compound & symmetry & case & method & result \\
\hline
In2Ga2AlP5 & R3m & at 1.5 GPa & PBE & volume 23 Å³ per atom \\
Ba$_2$BiTaO$_6$ & P4/mmm & - & PBE & lattice constant a 4.331 Å; lattice constant c 8.725 Å; density 7.719 g/cm³; mean distance to the nearest neighbour 2.273 Å; shortest distance from Ba to its first shell of neighbours 3.052 Å; longest distance from Ba to its first shell of neighbours 3.096 Å \\
Cu$_2$InGaO$_4$ & P$\bar{3}$m1 & -2.4% axial strain in the [1$\bar{1}$00] direction & PBEsol & volume 12 Å³ per atom \\
potassium metal & R$\bar{3}$m & - & PBE & density of states within about 0.2 eV of the Fermi level 0.803 states/eV per atom; energy relative to the bcc structure -4.21 meV/atom \\
WTiSSe$_3$ & P3m1 & +3% equibiaxial strain in (0001) & LDA & volume 20 Å³ per atom \\
NiCu2Hg & P4/mmm & - & MACE-MPA-0 (machine-learned potential) & bulk modulus 124 GPa \\
Nb2Si3C5 & R3m & -2% uniaxial strain along [0001] & PBEsol & lattice constant a 3.186 Å; lattice constant c 39.80 Å; density 4.699 g/cm³; mean distance to the nearest neighbour 1.928 Å; shortest distance from C to its first shell of neighbours 1.888 Å; longest distance from C to its first shell of neighbours 2.128 Å \\
dibarium silicide & Fm$\bar{3}$m & -1.5% equibiaxial strain in (001) & rSCAN & volume 42 Å³ per atom \\
PbZnS$_2$ & I4/mcm & - & PBE & energy of formation -0.5 eV per atom \\
CoAuSe4 & P21/c & +2% biaxial strain in the (001) plane & PBE & lattice constant a 6.637 Å; lattice constant b 6.134 Å; lattice constant c 5.961 Å; density 7.841 g/cm³; mean distance to the nearest neighbour 2.463 Å; shortest distance from Au to its first shell of neighbours 2.570 Å \\
Ca$_2$P & R$\bar{3}$m & -1.5% equibiaxial strain in (0001) & LAK & density of states within about 0.2 eV of the Fermi level 0.425 states/eV per atom; mean Fermi velocity 3.983 10⁵ m/s \\
InAl$_3$N$_4$ & Cm & - & r2SCAN & density 4.515 g/cm³; mean distance to the nearest neighbour 1.920 Å; lattice constant a 10.36 Å; lattice constant b 6.419 Å; lattice constant c 7.593 Å; β of the conventional cell 132.8 ° \\
Ni$_3$Ag$_3$Sn$_2$ & Pm & - & PBEsol & lattice constant a 5.224 Å; lattice constant b 4.333 Å; lattice constant c 5.447 Å; density 9.941 g/cm³; mean distance to the nearest neighbour 2.588 Å; β of the conventional cell 93.11 ° \\
ScSbSe2Te & R3m & - & MACE-MPA-0+D3(BJ) (machine-learned potential) & elastic constant C44 16.40 GPa; Poisson's ratio (Hill average) 0.251 \\
zinc-blende SiGe & - & external pressure of 2 GPa & GFN1-xTB (tight binding) & volume 23 Å³ per atom \\
FePtNi$_2$ & R$\bar{3}$m & - & PBE & density of states within about 0.2 eV of the Fermi level 1.063 states/eV per atom; mean Fermi velocity 3.233 10⁵ m/s; spin polarisation near the Fermi level -65.70 %; largest spin moment on one atom 2.736 μB; Drude plasma energy (mean over directions) 6.188 eV; Drude plasma energy (in the basal plane) 6.757 eV \\